Calculated properties

compound; symmetry; case; method; result
Heusler InCu2Lu; Fm-3m, no. 225; +2.25% shear, axes [110] and [001]; DFT-PBE; "density of states within about 0.2 eV of the Fermi level 0.321 states/eV per atom; mean Fermi velocity 7.208 10⁵ m/s"
NbZr2O6; Immm; -; LAK; density of states within about 0.2 eV of the Fermi level 0.704 states/eV per atom